formula & case & functional & remark & Fermi-referenced Ni 2p3/2 XPS binding energy calibrated to a single measured peak [eV] & Ni 2p3/2 relative binding energy (substrate line set to zero) [eV] \\
\hline
bare NiAl (110) substrate & surface Ni atom (bonded to 6 Al and 4 Ni, and to C of the adsorbate; level with the adsorbate-free surface's top heavy atom) beside intact adsorbed CO, coverage 1.08 per nm² & RPBE ΔSCF on r²SCAN+rVV10 geometries & its lab check passed, but had no case like this & 853.66 & 0.79 \\